Compound, Space group, Case, Functional, Remark, Result
ordered Ta₀.₅Nb₁.₅O₅, P1, -, DFT-r2SCAN, doubtful: it includes the strain energy of another functional's geometry, energy relative to the composition-weighted average of Nb₂O₅ and Ta₂O₅ in their C2/c forms 0.894 meV atom⁻¹
CaNiGeH(100) surface, P4/nmm, 7.9-Å-thick slab, DFT-PBE, -, mean density of states in a window of roughly ±0.2 eV centred on E_F 0.199 states/eV per atom
HfZrS3Se, Pm, -, PBE+D3(BJ), -, lattice constant a 5.844 angstrom; lattice parameter b 3.647 angstrom; unit-cell parameter c 6.304 angstrom
ReCoB, -, "(100)-oriented slab, thickness ~8 Å, Pd replacing the outermost Co atoms", DFT-PBE, -, computed band gap E_g 0.00 eV
Al₁₂As₉Sb₂P, Pm, -, DFT-PBE, doubtful, hole conductivity effective mass (directional harmonic mean) 0.237 m0
AuCuSnBi, P3m1, -, DFT-PBE, doubtful, mean Fermi velocity ⟨v_F⟩ 7.937 10⁵ m/s
lead monoxide (PbO), P4/nmm, "2D form, 2L", DFT (LDA), -, ionization potential 4.57 eV
Si₃CGe₂(100) surface, Imm2, 5.5-Å-thick slab, DFT-PBE, -, workfunction 4.90 eV
fluorite-type cobalt disilicide(111) surface, Fm-3m, 18.6-Å-thick slab, LDA (VWN), -, D(E_F) 0.505 states/eV per atom
YSc6InN8, Cmmm, "neutral In-on-Sc antisite (site 2 of 3), 32-atom cell, from the pure elements", DFT-PBE, -, formation energy E_f 4.66 eV
beta-cesium chromium trichloride(010) surface, -, 10.7-Å-thick slab, DFT-PBEsol, not the ground state, total magnetic moment per atom 0.80 μ_B/atom
ScGe₂SbTe₅, P3m1, "point defect V_Te⁰ (next to 3 Sc), 36-atom supercell, referenced to the pure elements", r²SCAN+rVV10, -, formation energy E_f 3.49 eV
ordered Hf₀.₇₅Zr₀.₂₅O₂, P-42m, "point defect In_Zr, on 1 of 4 sublattice sites", r²SCAN+rVV10, -, total magnetic moment per cell 0.999 Bohr magnetons; largest local spin magnetic moment μ_spin 0.038 Bohr magnetons
Al₅GaAs₆, P31m, -, DFT-PBE, -, density 3.848 g/cm3; average nearest-neighbor distance ⟨d_NN⟩ 2.478 angstrom; lattice constant a 7.003 angstrom; unit-cell parameter c 6.648 angstrom; mean interatomic distance between gallium and its 4 nearest neighbouring atoms 2.489 angstrom; mean interatomic distance between aluminum and its 4 nearest neighbouring atoms 2.480 angstrom
ordered Mg₀.₅Zn₀.₅Se(11-20) surface, R3m, 12.2-Å-thick slab, DFT-HSE06, -, computed E_g^dir 3.184 eV
Cs2ClBr, P4/mmm, "S substituting for Cl, 1 in 8", DFT-PBEsol, -, ΔE_sub 3.42 eV
beta-ZrSi, Cmcm, "(010) surface, 14.9 Å film", DFT-PBE, -, surface formation energy 2.00 J/m2
calcium fluoride (CaF₂), Fm-3m, "point defect V_Ca⁰, 48 atoms per supercell", DFT-PBEsol, -, total magnetic moment per cell 2 Bohr magnetons; largest local spin magnetic moment μ_spin 0.148 Bohr magnetons
Rb₂SbCl₆, Fm-3m, "point defect Oᵢ⁰, 36 atoms per supercell", DFT-r2SCAN, -, displacement d_max of the most displaced host atom 0.827 angstrom
HfNiGeSi, P2₁/m, -, DFT-PBE, -, computed band gap E_g 0.00 eV
In₃GaTeSe₃, Cm, -, PBE+D3(BJ), -, mean interlayer d-spacing 8.349 angstrom
rock-salt PbSe, Fm-3m, "(001) surface, 12.2 Å film", DFT-PBEsol, -, average nearest-neighbor distance ⟨d_NN⟩ 2.860 angstrom; height difference between the highest and lowest nuclei in the film 9.036 angstrom; smallest interatomic separation 2.846 angstrom
CoAl₂(11-20) surface, P-3m1, 5.5-Å-thick slab, DFT-PBEsol, -, total magnetic moment per atom 0.28 μ_B/atom
TiAu4, I4/m, "(001) surface, 7.9 Å film", DFT-PBE, doubtful: it includes the strain energy of another functional's geometry, surface formation energy 1.31 J/m2